Simulation summary

- TaSi2 (P6222), C migration by the interstitial mechanism, at the highest saddle for diffusion in three dimensions, C next to 2 Si and 2 Ta: r²SCAN lower vibrational energy ħω of C perpendicular to the migration path (host atoms fixed) 74 meV, ħω of C (stiffer of two modes perpendicular to the path, fixed host) 98 meV
- hexagonal niobium mononitride (P-6m2), C_i migration, C sits on an N site and kicks that N out at equilibrium, highest saddle for migration in the (001) plane, 2-fold N coordination of C: r²SCAN lower vibrational energy ħω of C perpendicular to the migration path (host atoms fixed) 62 meV, ħω of C (stiffer of two modes perpendicular to the path, fixed host) 99 meV